Calculated properties

We ran RPBE//r2SCAN+rVV10 on the removal of one surface atom as AlH(g) on initially clean Al(111) after adsorption of 4.8 H atoms per nm² (0.83 nm² supercell) (remark: not checked against measurements; a rebuilt layer, which a real surface needn't reach; an upper bound) and found that its removal energy (at the easiest site found, with any ligands taken from the surface) is 2.85 eV. We ran r2SCAN ΔSCF on a Zn atom (neighbours O at 1.93, 1.99 and 2.00 Å; H at 1.66 Å; nearest metal Zn at 2.58 Å; 1.66 Å from the defect) at an O vacancy holding one H (charge -1; as H on metal; the missing O was bonded to 1 In, 1 Ga and 1 Zn; nearest metals In at 1.7 Å, Ga at 1.8 Å, Zn at 2.1 Å, Zn at 2.8 Å and Ga at 3.1 Å) in amorphous InGaZnO4 generated with a cooling rate of 3 K/ps (remark: not checked against measurements; a learned potential made the glass; metals trap two of the electrons, and in HSE06 such forms are almost never as stable as charge +1; without the cell's charged background, about 0.2 eV higher per unit of positive charge) and found that its core-level Zn 2p binding-energy shift (relative to its element's mean in the defect-free film) is 0.02 eV.